DFT results

formula & symmetry & case & theory & remark & result \\
\hline
hydroxylated m-HfO$_{2}$($\bar{1}$11) with terminal and bridging OH coverages of 2.3 and 2.3 nm⁻² & - & N atom (in C4H13HfN2O; bonded to 2 C and Hf, and to Hf of the surface; one of 2 alike) of the adsorbed product of the step O-Hf(NMe2)3* + H2O → O-Hf(NMe2)2(OH)* + HNMe2 (earlier: Hf(NMe2)4 binds at O-H and loses NMe2 as HNMe2), 0.76 nm⁻² coverage & PBEsol ΔSCF on r2SCAN+rVV10 geometries & not checked against measurements; the product may have lower forms & ΔE$_{B}$(N 1s) vs. N bonded to 2 C and 1 Hf in Hf(NMe2)4(g) 0.17 eV \\
α-cristobalite SiO$_{2}$ (101) with silanol number α$_{OH}$ = 4.9 nm⁻² (single silanols) & - & N atom (in C4H13N2OSn; bonded to 2 C and Sn; one of 2 alike) of the adsorbed product of the step O-Sn(NMe2)3* + H2O → O-Sn(NMe2)2(OH)* + HNMe2 (earlier: Sn(NMe2)4 binds at O-H and loses NMe2 as HNMe2), 0.61 nm⁻² coverage & PBEsol ΔSCF on r2SCAN+rVV10 geometries & not checked against measurements; the product may have lower forms & N 1s BE shift vs. N bonded to 2 C and Sn in Sn(NMe2)4(g) 0.77 eV \\
Si$_{3}$N$_{4}$/GaN structure with polar interfaces & - & mean line of the regular N atoms inside the amorphous Si3N4 in a stack & HSE06 ΔSCF & one small model of the interface; includes this model's interface dipole & N 1s core-level shift with respect to the mean binding energy in the GaN interior 0.13 eV \\
Ru(0001) with one fcc-bound H atom per top-layer Ru atom & - & N atom (in C8H25N4Ti, which has no bond to the surface; bonded to H, 2 C and Ti) of reacted Ti(NMe2)4 (turned into C8H25N4Ti (with H from the slab, with no bond to the surface)), 0.99 nm⁻² coverage & PBEsol ΔSCF on r2SCAN+rVV10 geometries & not checked against measurements; other products may be lower; the hole is probably overscreened in this small cell; a charge-transfer final state, so the main line may lie higher & ΔBE(N 1s) relative to N bound to 2 C and Ti in TDMAT vapor, with the surface's pre-adsorption work function φ added 2.82 eV \\
beta-Si3N4 & P63/m & C on Si's site next to O on N's site, charge +1, on the N site with 3 Si at 1.73 Å, atom: N with 1 C at 1.40 Å and 2 Si at 1.81 to 1.84 Å, 1.4 Å from the defect & HSE06 ΔSCF on r2SCAN geometries & such values missed their lab check & N 1s binding energy shift with respect to the corresponding site in the pristine bulk 1.82 eV; N 1s core-level binding energy shift relative to the average over N sites in the perfect crystal 1.92 eV \\
hexagonal GaN & - & P substitutional on N neighboring a Ga interstitial (P$_\text{N}$–Ga$_\text{i}$), charge +1, atom: N with 5 Ga at 1.99 to 2.18 Å, 2.2 Å from the defect & r2SCAN ΔSCF & such values missed their lab check & ΔBE(N 1s) vs. defect-free bulk 0.70 eV; initial-state term of ΔE$_{B}$(N 1s) (defective minus perfect crystal) 1.02 eV; screening contribution to the N 1s binding-energy shift with respect to the pristine crystal -0.32 eV \\
clean (110) surface of molybdenum & - & N atom (bonded to 2 C and Sn, and to Mo of the surface; one of 2 alike) of intact adsorbed Sn(NMe2)4, 0.89 nm⁻² coverage & RPBE ΔSCF on r2SCAN+rVV10 geometries & not checked against measurements; at best metastable, as a reacted form is lower & N 1s core-electron binding energy shift (ΔCEBE) relative to N attached to 2 C and one Sn in gaseous TDMASn, corrected by adding the work function of the surface without adsorbates -0.80 eV \\
Si$_{2}$N$_{2}$O & Cmc2$_{1}$, no. 36 & O vacancy defect neighboring an O vacancy defect (VO–VO), charge +2, atom: N with 3 Si at 1.65 to 1.77 Å, 2.7 Å from the defect & r2SCAN ΔSCF & such values missed their lab check & ΔBE(N 1s) vs. defect-free bulk 2.02 eV; initial-state term of ΔE$_{B}$(N 1s) (defective minus perfect crystal) 2.17 eV; screening contribution to the N 1s binding-energy shift with respect to the pristine crystal -0.15 eV \\
wurtzite AlN & P63mc & B on Al's site next to interstitial H, charge +1, atom: N with 1 B at 1.53 Å and 3 Al at 1.95 to 1.99 Å, 1.5 Å from the defect & r2SCAN ΔSCF & such values missed their lab check & ΔBE(N 1s) vs. defect-free bulk 1.37 eV; initial-state term of ΔE$_{B}$(N 1s) (defective minus perfect crystal) 1.47 eV; screening contribution to the N 1s binding-energy shift with respect to the pristine crystal -0.10 eV \\
amorphous Al$_{2}$O$_{3}$ with a surface OH density of 7.2 nm⁻² & - & N atom (bonded to 2 H and C, and to Al of the surface) of intact adsorbed BuNH2, 0.90 nm⁻² coverage & HSE06 ΔSCF on r2SCAN+rVV10 geometries & not checked against measurements; one small patch, and a learned potential made the glass; the surface is metastable, as it has a lower form & core-level N 1s binding-energy shift (relative to N bonded to 2 H and C in gaseous BuNH2) 1.30 eV \\